DFT results

Q: What does optB86b-vdW on r2SCAN geometries give for vacancy-mediated W diffusion in Al3Sc (space group Pm-3m, cubic) (replacing aluminum, with an aluminum-site vacancy as its partner) (remark: the same calculation in r2SCAN missed its lab check)?
A: The diffusion activation energy at constant vacancy concentration is 2.02 eV.

Q: What does RPBE on r2SCAN geometries give for vacancy-mediated W diffusion in TiSi2 (space group Fddd, orthorhombic) (occupying the Ti lattice site, associated with a missing Ti atom, lattice constants in the order c > b > a) (remark: the same calculation in r2SCAN missed its lab check)?
A: The diffusion activation energy at constant vacancy concentration is 5.07 eV.

Q: What does r²SCAN give for Au migration by the vacancy mechanism in TiAl3 (space group I4/mmm) (on Al's site, paired with a vacancy of Al) (remark: this method missed its lab check)?
A: The diffusion activation energy at constant vacancy concentration is 1.05 eV.

Q: What does RPBE on r2SCAN geometries give for vacancy-mediated Ta diffusion in NiAl (space group Pm-3m, cubic) (replacing nickel, with a nickel-site vacancy as its partner) (remark: the same calculation in r2SCAN missed its lab check; an upper bound)?
A: The diffusion activation energy at constant vacancy concentration is 2.24 eV.

Task: estimate the r²SCAN result for vacancy-mediated Cu diffusion in RuAl (space group Pm-3m, cubic) (replacing ruthenium, with a ruthenium-site vacancy as its partner) (remark: this method missed its lab check; an upper bound).
Answer: diffusion activation energy at constant vacancy concentration 2.15 eV

Task: estimate the RPBE on r2SCAN geometries result for vacancy-mediated Ru diffusion in Ti2AlC (space group P6_3/mmc, hexagonal) (replacing aluminum, with an aluminum-site vacancy as its partner) (remark: the same calculation in r2SCAN missed its lab check; a lower path may be missing).
Answer: diffusion activation energy at constant vacancy concentration 0.55 eV